1. amorphous indium gallium zinc oxide with an atomic ratio of In:Ga:Zn = 3:2:1, In atom (bonded to 6 O; 2.92 Å from the defect) at interstitial H (charge -1; as H on metal; nearest metals Ga at 1.7 Å, In at 2.1 Å, In at 2.1 Å, In at 2.9 Å and Ga at 3.2 Å): DFT-r2SCAN (remark: such values missed their lab check, which had only other elements; a learned potential made the glass; usually not the lowest form at this charge) indium-115 quadrupolar coupling C_Q 143 MHz, EFG tensor asymmetry 0.64
2. the gas-phase reaction Ru(C2H5)Cp(CO)2 + Si(OH)(OSiH3)3 → Ru(C2H5)(OH)(CO)2 + Si(OSiH3)3(cyclo[CHCHCHCHCH]), second reactant: a molecular model of a lone silanol; surface modeled: silica: ωB97X-D3(BJ) distance between the Ru and C atoms of the reacting bond in the first reactant 2.25 Å, Mayer bond order of the first reactant's reacting ruthenium–carbon bond 1.82, Hirshfeld charge of Ru in the first reactant 0.33 e, reacting Si-O bond distance in reactant 2 1.63 Å, Mayer bond order of the reacting Si-O bond in the second reactant 1.34, q_Hirshfeld(Si) at the reaction site in reactant 2 0.61 e
3. monoclinic HfO2 (#14), nearest-neighbor Vac_O–In_Hf pair, lowest formation energy configuration for each q: DFT-r2SCAN (remark: not checked against measurements) min eig(P_ij), elastic dipole tensor, q = +1, E_F − E_VBM = 0 (positive for expansion) -1.6 eV, middle principal elastic dipole moment at charge +1, Fermi level at VBM (sign convention: positive expands the crystal) 2.9 eV, maximum eigenvalue of the elastic dipole tensor P_ij for q = +1 and E_F = E_VBM (positive = expansive) 5.2 eV
4. two-dimensional GeTe monolayer with the SnS-type lattice, clamped-lattice coherent switching, path coordinate s taken over all atoms: r2SCAN+rVV10 (remark: not checked against measurements; the gap closes, so it's sensitive to the k-mesh) relative energy at path length s = 0.08 Å (initial state taken as zero) 9.8 meV per 4-atom cell, relative energy at path length s = 0.17 Å (initial state taken as zero) 36.7 meV per 4-atom cell, relative energy at path length s = 0.25 Å (initial state taken as zero) 62.8 meV per 4-atom cell, relative energy at path length s = 0.34 Å (initial state taken as zero) 80.4 meV per 4-atom cell, relative energy at path length s = 0.45 Å (initial state taken as zero) 85.5 meV per 4-atom cell
5. W(110) with no preadsorbed species, band of the bend of CH bonded to two C and two W (mixed with the bend of CH bonded to two C and W; the highest in wavenumber of 5 such; 2 modes per cell) at the reacting site after the step RuCp2 → Ru(C5H5)* + C5H5*, in-plane cell area of 1.1 nm²: DFT-PBEsol (remark: such values missed their lab check in r2SCAN+rVV10; the product may have lower forms) intensity-weighted mean harmonic frequency 1247 cm-1
6. surface step AlH(CH3)2* + Ti(CH3)Cl3* → AlH(CH3)2Cl* + Ti(CH3)Cl2* on the aluminum-terminated (110) face of Al3Ti: harmonic transition-state theory on RPBE//rev-vdW-DF2 log10 of the forward rate constant in s⁻¹ at 200 °C, per site at unit coverages 6.7, log10 of the forward rate constant in s⁻¹ at 300 °C, per site at unit coverages 7.8, log10 of the forward rate constant in s⁻¹ at 400 °C, per site at unit coverages 8.7, base-10 logarithm of the per-site reverse rate constant in s⁻¹ at 300 °C and unit coverages 9.8
7. amorphous In-Ga mixed oxide with a molar In-to-Ga ratio of 1:5, O atom (bonded to 1 In and 2 Ga; 3.19 Å from the defect) at an O vacancy (charge 0; the missing O was bonded to 3 Ga; nearest metals Ga at 1.5 Å, Ga at 1.7 Å, Ga at 1.9 Å, Ga at 3.6 Å and Ga at 3.6 Å): DFT-r2SCAN (remark: not checked against measurements; a learned potential made the glass; with the core hole its sign may differ) initial-state chemical shift of the O 1s binding energy from its mean in the defect-free film -0.10 eV, O 1s binding energy shift in the initial-state approximation, relative to the same atom without the defect -0.13 eV
8. oxidation of the Si–Si bond in the silicon cluster model SiF3–SiH2SiH3 by aqueous peracetic acid, explicit solvation by 3 extra waters, 1 molar etchant, oxidation in more than one elementary step: r2SCAN-D4/SMD//B3LYP-D4 (remark: this method missed its lab check; the change with temperature is unreliable) common logarithm of the transition-state theory (TST) rate per bond per second in 1 molar etchant at 80 °C 7.8
9. SiO2 (amorphous, surface OH: 4.1 nm⁻²), band of the O-H stretch of hydrogen-bonded OH bonded to Si (the higher in wavenumber of 2 such; one mode per cell) at the reacting site before the step (O)2Hf(NEtMe)2* + H2O → (O)2Hf(NEtMe)(OH)* + HNEtMe (earlier: Hf(NEtMe)4 binds at O-H and loses NEtMe as HNEtMe, then the grafted group loses NEtMe as HNEtMe to another O-H), in-plane cell area of 1.5 nm²: DFT-PBEsol (remark: one small patch, and a learned potential made the glass) average bond length for the stretching mode 0.988 Å
10. AlN, nearest-neighbor Y_Al–Mg_Al pair, lowest formation energy configuration for each q: DD-r2SCAN (remark: not checked against measurements) (0/1-) level relative to the valence band maximum 1.50 eV, shift per unit pressure of the (0/-1) defect level measured from the valence band edge, E_T − E_V 6 meV/GPa, pressure coefficient of the energy separation from the (0/-1) level up to the CBM 38 meV/GPa
11. TiCpCl3 adsorbed on Si/Ti-terminated Ti5Si3(0001): r2SCAN+rVV10//rev-vdW-DF2 (remark: the same calculation in rev-vdW-DF2 missed its lab check; run without spin, with rev-vdW-DF2's change with spin added; the program warned about an electronic state) adsorption energy, with more negative values meaning stronger binding -2.69 eV, E_f (vs. Ti(s), CH4(g), HCl(g), H2(g)) -1.12 eV
12. thermal ALD of TiSi2 on Si-terminated C49-TiSi2(021) (axes a < c < b) from Ti(N(CH3)2)3Cp, then SiH2I2, doses: 10 Pa for 2 s then 100 Pa for 10 s, with 5 s purges: a mean-field microkinetic model on optB88-vdW//rev-vdW-DF2 (worse than guessing on published processes) (remark: this model missed its lab check; the model has no sink for the precursor's carbon, so any that stays limits growth; some by-products' volatility is assumed; no growth of TiSi2, with solid TiN favoured; that may be false, as this functional puts deposition too far uphill) net per-cycle Si growth at 100 °C 0.00 atoms/nm², net per-cycle Ti growth at 100 °C 0.00 atoms/nm²
13. V atom occupying an Ta site in amorphous Ta50N32O18, arithmetic mean over sites: PBEsol on r2SCAN geometries (remark: not checked against measurements; a learned potential made the glass; sites were chosen for an easy hop of the host's atom) binding energy to a neighboring Ta vacancy (positive = attractive) -0.25 eV, ΔQ relative to Ta self-diffusion (ΔE_m − E_b, vacancy mechanism, E_b > 0 for attraction) 0.18 eV
14. a free-standing (101) film of 5 cation layers cut from tetragonal (P42/nmc) ZrO2, indexed on a 3.6 × 3.6 × 5.2 Å cell, with 4 × (O added as a peroxide) on each face per 45 Å² cell: LDA on r2SCAN+rVV10 geometries (remark: not checked against measurements; it may have no barrier to the lower form; only metastable) surface energy γ (mean of both faces, relative to the crystal and free O2 at 0 K) 1.54 J m⁻², E_rel w.r.t. monoclinic P21/c bulk and O2(g) at 0 K 490.7 meV per cation, energy change on O2 uptake by the bare film to form peroxide, per oxygen atom added (negative if favored) 0.089 eV, unsigned vacuum potential jump ΔV_vac between opposite faces 0.12 eV
15. reaction AlH3(N(CH3)3)* → AlH2(N(CH3)3)* + H* on Al-terminated γ-TiAl(110) precovered with 7.3 Br per nm², in-plane cell area 1.37 nm²: rev-vdW-DF2 (remark: this method missed its lab check on clean surfaces' barriers; the layer has a lower arrangement that the search missed; the surface itself rearranges; counts from the reactant's rearranged layer; the top may be too high, as its layer is in a higher form than the reactant's; may include a further rebuilding of the surface; it binds differently on the clean surface) coverage-induced shift of the transition-state energy from its clean-surface value, both relative to the gas phase -0.08 eV
16. CoSi2(110), Co/Si-terminated: cyclo[C(CCH2)CHCHCHCH]* → cyclo[C(CCH2)CCHCHCH]* + H*: rev-vdW-DF2 (remark: this method missed its lab check) E_a from the adsorbed reactant 0.68 eV, energy of the activated complex relative to the reactant in the gas phase -2.29 eV
17. iodine loss from adsorbed SiIN(CH3)2 (SiIN(CH3)2* → SiN(CH3)2* + I*) on the Mo/Si-terminated (110) slab of tetragonal MoSi2: harmonic transition-state theory on RPBE//rev-vdW-DF2 (remark: an adsorbate has partly split; the saddle has no imaginary mode on a rigid slab) log10(k_1/s⁻¹), forward step, T = 200 °C 13.0, log10(k_1/s⁻¹), forward step, T = 300 °C 13.1, log10(k_1/s⁻¹), forward step, T = 400 °C 13.1
18. amorphous Ga2O3 (a-Ga2O3), Ga atom (neighbours O at 1.82, 1.88 and 1.89 Å; H at 1.54 Å; nearest metal Ga at 2.89 Å; 1.54 Å from the defect) at interstitial H (charge -1; as H on metal; nearest metals Ga at 1.5 Å, Ga at 2.5 Å, Ga at 2.8 Å, Ga at 3.0 Å and Ga at 3.2 Å): HSE06 ΔSCF on r2SCAN geometries (remark: not checked against measurements; a learned potential made the glass; usually not the lowest form at this charge; includes a lasting rearrangement of the glass; without the cell's charged background, about 0.2 eV higher per unit of positive charge) gallium 2p core-level binding energy minus its mean value in the film without defects -0.46 eV
19. InGaZnO4 (amorphous, surface OH: 6.9 nm⁻²), band of the antisymmetric W-F stretch of F bonded to W (the higher in wavenumber of 2 such; 2 modes per cell) at the reacting site after the step O-WF5* + H2O → O-WF4(OH)* + HF (earlier: WF6 binds at O-H and loses F as HF), in-plane cell area of 1.2 nm²: DFT-PBEsol (remark: such values missed their lab check in r2SCAN+rVV10; one small patch, and a learned potential made the glass; the product may have lower forms; less sure, as it couples to atoms that were held) intensity-weighted mean harmonic frequency 556 cm-1
20. H adsorbed on clean Ag(111), coverage 1.2 nm⁻², removal of one surface atom as AgH(g), surface area of 0.86 nm² per cell: r2SCAN+rVV10 (remark: not checked against measurements; an upper bound) E_rem, lowest value among the sites found, any ligands sourced from the surface 3.65 eV
21. Ga-site-doped GaN (P63mc, [Zr]/([Zr]+[Ga]) = 6.25%, N_Zr = 2.7×10²¹ cm⁻³), regularly spaced neutral dopants, constrained to the pristine r2SCAN cell, no SO coupling: LAK on r2SCAN geometries (remark: not checked against measurements; dopant states pin the Fermi level, so the carrier count is an estimate) band velocity relative to the undoped band's (corrected for the array's band folding, conduction band, at the level that 0.5 electrons per dopant would reach) 0.96, spectral weight kept by the unfolded band (conduction band, at the level that 0.5 electrons per dopant would reach) 85 %, share of the band on Zr (conduction band, at the level that 0.5 electrons per dopant would reach) 5.4 %, share of the band on the replaced atom before doping (conduction band, at the level that 0.5 electrons per dopant would reach) 2.3 %
22. amorphous HfO2 layer between (001)-oriented Ti3AlC electrodes, Al atom (bonded to 1 O at 1.82 Å and 8 Ti at 2.70 to 3.16 Å; bonded to the added O; in the electrode's outer plane) at interstitial O (1.8 Å into the amorphous HfO2 from the electrode's outer plane) in a stack: LAK ΔSCF on r2SCAN geometries (remark: atoms' shifts narrowly missed their lab check; one small model of the interface; the stack's own moments are left out) Al 2p BE (vs. E_F, calibrated to one measured line) 72.69 eV
23. C (#227), nearest-neighbor H_i–Be_C pair, charge -1, atom: Be with 1 H at 1.22 Å and 4 C at 1.59 to 1.87 Å, part of the defect: r2SCAN ΔSCF (remark: such values missed their lab check, which had only other elements; one k-point can split like atoms by about 0.3 eV; functionals differ on Be's initial-state shifts) initial-state Be 1s binding-energy shift with respect to the Be_C defect with charge -2 2.60 eV, final-state contribution to the Be 1s core-level shift relative to Be on the C site in charge state -2 0.05 eV
24. Si(100)-(2×1)-H phase with all dimers doubly occupied as H–Si–Si–H, band of the Si-H stretch of SiH bonded to three Si (the higher in wavenumber of 2 such; one mode per cell) at the reacting site after the step Si-H* + Hf(NEt2)4 → Si-Hf(NEt2)3* + HNEt2, in-plane cell area of 1.2 nm²: DFT-PBEsol (remark: the product may have lower forms) harmonic vibrational frequency 2103 cm-1
25. In4AsP3 (#215), Pd_i, chemically ordered alloy: DD-RSH-CAM (remark: a lower state may be missing; unreliable, as a larger cell changes the relaxation energy greatly; this method missed its lab check on levels) relaxation energy for electron capture in charge state +1 0.20 eV, average phonon energy ⟨ħω⟩ for electron trapping at a defect of charge +1 25 meV
26. Ru(C6H6)(tmm) adsorbed on Ru(0001) precovered with 7.5 NH per nm², 1.59 nm² cell, tmm: trimethylenemethane: RPBE//rev-vdW-DF2 (remark: the same calculation in rev-vdW-DF2 missed its lab check on clean surfaces; the layer has a lower arrangement that the search missed) adsorption energy, with more negative values meaning stronger binding 1.36 eV, ΔE_ads relative to the clean surface (positive = weaker adsorption) 1.18 eV
27. HI* → H* + I* on CO-precovered Ir(111) (7.8 CO/nm²), in-plane cell area 1.03 nm²: harmonic transition-state theory on r2SCAN+rVV10//rev-vdW-DF2 (remark: the same calculation in rev-vdW-DF2 missed its lab check on clean surfaces' barriers; the layer rearranges into a higher form than its reference, and a lower one may exist; the saddle is mainly another motion than the bond's breaking) base-10 logarithm of the per-site reverse rate constant in s⁻¹ at 300 °C and unit coverages -2.6
28. the reaction SiF3I* → SiF2I* + F* on Si-terminated Mo5Si3(110): rev-vdW-DF2 (remark: the saddle is mainly another motion than the bond's breaking) length of the breaking Si-F bond in the transition state 1.63 Å, imaginary frequency of the transition state (magnitude, rigid slab) 115 cm-1, net Bader charge of the adsorbate at the transition state -0.40 e, zero-point energy correction to the forward activation energy -0.03 eV
29. alpha-Al2O3 (R-3c), Ge on Al's site next to Zr on Al's site, charge +1, spin 1/2, about C3 symmetry, nucleus: Zr with 6 O at 2.04 to 2.08 Å, part of the defect, 2.74 Å from the atom with the most spin: DD-PBE0 on HSE06 geometries (remark: this charge is never the stable one; the isotropic part is numerically unsure by about 3 MHz; the isotropic part lacks core polarization) ⁹¹Zr Fermi contact term A_iso 13.5 MHz
30. InSb (F-43m) with Ga replacing 3.12% of the In atoms (4.5×10²⁰ cm⁻³), periodic impurities in the neutral charge state, lattice vectors from r2SCAN+rVV10 before doping: DFT-r2SCAN (remark: not checked against measurements) mean lattice strain Δa/a on cell relaxation -0.200 %, Δa/a per unit doping concentration -4.43 Å3, calculated band gap change due to dopant-induced lattice strain alone 0.036 eV
31. an extra Ag atom in phosphosilicate glass with one P to eight Si, charge +1, mean over cells: DFT-r2SCAN (remark: the glass is a bond-switching model) Q_Bader(Ag) at the initial minimum of the migration path 0.77 e, M_tot (initial state of migration) 0.0 μ_B, Ag nearest-neighbor distance before migration 2.23 Å, elastic strain energy of the glass network at the start of migration 0.34 eV
32. pristine GaAs(110), surface As atom (bonded to 3 Ga, and to Zr of the adsorbate; 0.1 Å below the adsorbate-free surface's top heavy atom) beside intact adsorbed ZrCp(NMe2)3, 0.74 nm⁻² coverage: HSE06 ΔSCF on r2SCAN+rVV10 geometries (remark: its lab check passed, but had no case like this) As 3d5/2 binding energy shift relative to the substrate peak -0.36 eV